DFT results

[vdW-DF-C09] Ga2Pt5Pd (I4/mmm) (remark: doubtful: it includes the strain energy of another functional's geometry): mixing energy relative to Pt3Ga and Pd3Ga in the Pm-3m structure = -1.884 meV atom⁻¹